Computed values

Compound	Space group	System	Theory	Remark	Surface energy [J/m²]
Bi1 Sb3 Se6	P2<sub>1</sub>/m	(0 0 1)-oriented surface	r2SCAN+rVV10	-	0.22
B4 MgS	-	(11-20)-oriented surface	r2SCAN+rVV10	-	0.74
lanthanum silver copper sulfide La<sub>20</sub>Ag<sub>3</sub>CuS<sub>32</sub>	I-4	(1 1 0)-oriented surface	r2SCAN	perhaps lowered by a distortion	0.63
U(C<sub>2</sub>O<sub>4</sub>)<sub>2</sub>·2H<sub>2</sub>O	C2/c	(1 0 0)-oriented surface	r2SCAN+rVV10	-	0.25
intermetallic Ti<sub>2</sub>Be<sub>3</sub>Zn	P6<sub>3</sub>/mmc	(20-21)-oriented surface	r2SCAN	-	2.28
CrB-type ZrAl	Cmcm	(021) surface	r2SCAN	-	1.94
intermetallic Li<sub>2</sub>Sr<sub>2</sub>Ni<sub>15</sub>	R-3m	(01-12)-oriented surface	r2SCAN	-	1.60
nickel selenide Ni<sub>2</sub>Se	P4/nmm	(1 1 0)-oriented surface, NSP calculation	r2SCAN	perhaps lowered by a distortion	0.63